First-principles data

initially bare ZrN(100), after adsorbing 28.6 O per nm², 0.84 nm² cell; r2SCAN+rVV10 (remark: a rebuilt layer, which a real surface needn't reach; its electronic state is in doubt; the slab may be too thin); mean Bader charge of added O bonded to 3 Zr -1.35 e; mean O-Zr bond length for added oxygen bonded to 3 Zr 2.143 angstrom
GaAs (110) surface, bare before adsorption, with 8.9 × 10¹⁴ O atoms/cm² adsorbed, 1.35 nm² cell; r2SCAN+rVV10 (remark: a rebuilt layer, which a real surface needn't reach); mean Bader charge (added O bonded to 1 As and 1 Ga, with at least one of those over 0.6 Å above it) -1.26 e; mean O-Ga bond length (added O bonded to 1 As and 1 Ga, with at least one of those over 0.6 Å above it) 1.827 Å; mean O-As bond length (added O bonded to 1 As and 1 Ga, with at least one of those over 0.6 Å above it) 1.737 Å
initially bare rutile SnO2(110), after replacing 3.1 O per nm² by S, 1.29 nm² cell; r2SCAN+rVV10 (remark: sensitive to the slab's thickness); mean Bader charge of added S bonded to 3 Sn -0.84 e; mean S-Sn bond length for added sulfur bonded to 3 Sn 2.573 angstrom
OH/H-terminated Ge(100)-(2×1), one OH and one H per dimer with the OH all on one side of the row, with 2.3 OH per nm² replaced by Cl, 1.28 nm² cell; r2SCAN+rVV10; mean Bader charge of added Cl bonded to 1 Ge -0.55 e; mean Cl-Ge bond length for added chlorine bonded to 1 Ge 2.179 angstrom
initially clean (010) facet of α-phase MoO₃ with HCl adsorbed to a surface density of 1.5 × 10¹⁴ molecules/cm², 1.29 nm² cell; r2SCAN+rVV10 (remark: the slab may be too thin); mean Bader charge of added Cl bonded to 1 H -0.31 e; mean Cl-H bond length for added chlorine bonded to 1 H 1.287 angstrom
hydroxylated MgO(111) surface (13.1 bridging OH per nm²) after adsorption of 8.7 HCl per nm², 0.92 nm² cell; r2SCAN+rVV10 (remark: a rebuilt layer, which a real surface needn't reach); mean Bader charge of added H bonded to 1 O 0.62 e; mean H-O bond length for added hydrogen bonded to 1 O 0.987 angstrom
AlN(10-10) whose top Al and N atoms carry one NH₂ and one H respectively, after Br has displaced 1.1 NH₂ per nm², 0.93 nm² cell; r2SCAN+rVV10; mean Bader charge of added Br bonded to 1 Al -0.80 e; mean Br-Al bond length for added bromine bonded to 1 Al 2.353 angstrom
reconstructed hydroxylated tetragonal SrTiO₃(001), SrO-terminated, with OH bridging two Sr and lattice OH, after replacing 1.7 OH per nm² by Br, 1.21 nm² cell; r2SCAN+rVV10; mean Bader charge of added Br bonded to 2 Sr -0.79 e; mean Br-Sr bond length for added bromine bonded to 2 Sr 3.129 angstrom
restructured amorphous InGaZnO₄ surface bearing OH groups following uptake of 5.2 HCl per nm², 1.16 nm² cell; r2SCAN+rVV10 (remark: a rebuilt layer, which a real surface needn't reach; one patch of a glass that a learned potential made); mean Bader charge of added Cl bonded to 1 Zn -0.66 e; mean Cl-Zn bond length for added chlorine bonded to 1 Zn 2.194 angstrom
initially bare α-Al2O3(1-102), after replacing 4.1 O per nm² by S, 1.22 nm² cell; r2SCAN+rVV10; mean Bader charge of added S bonded to 2 Al -1.54 e; mean S-Al bond length for added sulfur bonded to 2 Al 2.251 angstrom
hydroxylated monoclinic ZrO₂ (001) surface with 7.5 bridging OH/nm², after uptake of 3.7 HF/nm², 1.07 nm² cell; r2SCAN+rVV10; mean Bader charge of added H bonded to 1 O 0.61 e; mean H-O bond length for added hydrogen bonded to 1 O 0.964 angstrom
initially bare W(110), after adsorbing 7.1 I per nm², 0.85 nm² cell; r2SCAN+rVV10; mean Bader charge of added I bonded to 3 W -0.40 e; mean I-W bond length for added iodine bonded to 3 W 2.883 angstrom